First-principles data

When monoclinic Bi2CrCuO6 (C2/m) is calculated with LDA+U (remark: doubtful), the calculated band gap is 0.00 eV.